| Crystal | System | Method | Remark | Result |
|---|---|---|---|---|
| the aqueous cleavage of the Si-N bond of Si(OH)F2-NHSiH3 (a cluster model of silicon nitride) by F⁻ with NH4⁺ | 3 further explicit waters, etchant at 1 mol/L, its parts already together, associative path | ωB97M-V/C-PCM//B3LYP-D4 | this method missed its lab check; ωB97M-V's Si-N barriers are far below those from measured etch rates | Δ‡G at 25 °C (greatest increase from the reactants or any preceding local minimum) 44.8 kJ mol⁻¹; log10 of the per-bond transition state theory rate in s⁻¹ at 25 °C with 1 M preformed etchant complex 4.9 |
| breaking of the Si-N bond by OH⁻(aq) in SiN_x modeled as the cluster Si(NH2)3-NH2 | plus 2 explicit H2O, etchant conc. 1 M, proceeding associatively | LC-ωPBE-D3(BJ)/SMD//B3LYP-D4 | this method missed its lab check; ωB97M-V's Si-N barriers are far below those from measured etch rates | Δ‡G at 25 °C (greatest increase from the reactants or any preceding local minimum) 79.0 kJ mol⁻¹; log10 of the Eyring rate constant per bond (s⁻¹) at 25 °C and 1 M etchant -1.1 |
| Si–Si bond cleavage in the SiGe cluster model Si(OH)3-Si(SiH3)(GeH3)2 by HF2⁻ in aqueous solution | plus 3 explicit H2O, etchant conc. 1 M, proceeding associatively | ωB97M-V/SMD//B3LYP-D4 | this method missed its lab check | Δ‡G at 25 °C (greatest increase from the reactants or any preceding local minimum) 52.0 kJ mol⁻¹; log10 of the Eyring rate constant per bond (s⁻¹) at 25 °C and 1 M etchant 3.7; log k2 (Eyring, per bond, k2 in M⁻¹ s⁻¹, 25 °C, infinite dilution) 3.7 |
| wet-etch step in which aqueous HF2⁻ breaks the Mo-O bond of the MoO3 cluster model MoO2(OH)-OMoO2OH | 6 additional explicit waters, etchant concentration 1 mol L⁻¹, via initial coordination of the entering ligand to the metal, not the lowest route located | ωB97M-V/C-PCM//B3LYP-D4 | this method missed its lab check; the metal has fewer neighbors than in many solids, so may react far more easily than its film; the metal may hold too few waters; ωB97M-V's barriers on metals are below measured ones; forms with a further bridge, which can be much lower, were left out | Δ‡G at 25 °C (greatest increase from the reactants or any preceding local minimum) 35.9 kJ mol⁻¹ |
| Si(CH2OH)(OH)2-OSiH3 + H3PO4 Si-O bond-cleavage step in water, on a cluster model of a low-κ film or silane monolayer | plus 3 explicit H2O, etchant conc. 1 M, proceeding associatively | ωB97M-V/C-PCM//B3LYP-D4 | this method missed its lab check | Δ‡G at 25 °C (greatest increase from the reactants or any preceding local minimum) 61.6 kJ mol⁻¹; log10 of the Eyring rate constant per bond (s⁻¹) at 25 °C and 1 M etchant 2.0 |
| Sc–O bond cleavage in ScCl2(H2O)-OSc(OH)2(H2O) (a cluster model of Sc2O3) by H3PO4 in aqueous solution | 3 additional explicit water molecules, 1 M etchant, pathway in which the metal first binds the incoming group | PBE0-D3(BJ)/SMD//B3LYP-D4 | this method missed its lab check; the metal has fewer neighbors than in many solids, so may react far more easily than its film; the metal may hold too few waters; ωB97M-V's barriers on metals are below measured ones; forms with a further bridge, which can be much lower, were left out | Δ‡G at 25 °C (greatest increase from the reactants or any preceding local minimum) 38.3 kJ mol⁻¹; log10 of the Eyring rate constant per bond (s⁻¹) at 25 °C and 1 M etchant 6.1 |
| aqueous reaction of water with the Y2O3 model cluster YCl2(H2O)-OY(OH)2(H2O) that breaks the Y–O bond | extra explicit H2O: 3, medium: pure water, reaction: hydrolysis | LC-ωPBE-D3(BJ)/SMD//B3LYP-D4 | this method missed its lab check; the metal has fewer neighbors than in many solids, so may react far more easily than its film; the metal may hold too few waters; ωB97M-V's barriers on metals are below measured ones; forms with a further bridge, which can be much lower, were left out | Δ‡G at 25 °C (greatest increase from the reactants or any preceding local minimum) 53.3 kJ mol⁻¹; log10 k (Eyring, per bond, k in s⁻¹, 25 °C, pure water) 3.5 |
| Si–F bond cleavage in Si(OH)3-F by OH⁻ in aqueous solution | plus 2 explicit H2O, etchant conc. 1 M, proceeding associatively | ωB97M-V/SMD//B3LYP-D4 | this method missed its lab check | Δ‡G at 25 °C (greatest increase from the reactants or any preceding local minimum) 50.0 kJ mol⁻¹; log10 of the Eyring rate constant per bond (s⁻¹) at 25 °C and 1 M etchant 4.0; log k2 (Eyring, per bond, k2 in M⁻¹ s⁻¹, 25 °C, infinite dilution) 10.0 |